Crystal, Space group, Case, Method, Remark, Electron work function [eV]
(110)-oriented HfPd₂In surface, #123, 9.5 Å film, GGA-PBEsol, -, 4.27
(110)-oriented MnFe₂Co surface, #25, 10.2 Å film, r²SCAN, -, 4.04
(11-20)-oriented VCo₂NiSi₅ surface, #156, 5.6 Å film, HSE, "doubtful: the cells may differ in a second way, such as a distortion that only some of them made, so their differences needn't come from the stated change", 4.86
(100)-oriented V₇Rh surface, #139, 8.4 Å film, HSE, -, 4.74
(10-10)-oriented SrAu₂In surface, #194, 12.4 Å film, WC, -, 2.96
SrLa2Sn2, P4/mbm, "(100) surface, 4.5 Å film", GGA-PBEsol, -, 2.65
(100)-oriented MoCo₂Ni surface, #119, 3.5 Å film, GGA-PBEsol, -, 4.75
(101)-oriented Rh₄Pt surface, #87, 9.7 Å film, r2SCAN+SOC, -, 4.69
(110)-oriented MoNi₂Al surface, #123, 3.8 Å film, r²SCAN, -, 4.43
Ni2TlSe2, I4/mmm, "(101) surface, 3.7 Å film", GGA-PBEsol, -, 4.52
(010)-oriented WMo₂Si₆ surface, #69, 7.8 Å film, HSE, -, 4.54
(11-20)-oriented SrPdP surface, #187, 8.2 Å film, LDA, -, 3.69
Pt5PdZn4, P4/mmm, "(101) surface, 11.1 Å film", BEEF-vdW, -, 4.73
(11-20)-oriented Bi₂AsSe surface, #166, 10.2 Å film, GGA-PBEsol, doubtful, 4.32
(100)-oriented BaAuZnGa₂ surface, #119, 9.2 Å film, N12, -, 3.17
(11-20)-oriented YCuSi surface, #194, 10.2 Å film, GGA-PBEsol, -, 4.00